Compound & Space group & System & Functional & γ$_{surf}$ [J m-2] \\
\hline
orthorhombic Sr$_{29}$La$_{2}$O$_{32}$ & Cmmm & (011)-oriented surface & r2SCAN meta-GGA & 1.30 \\
orthorhombic Sc$_{2}$ZrO & Cmmm & (110)-oriented surface & r2SCAN meta-GGA & 1.60 \\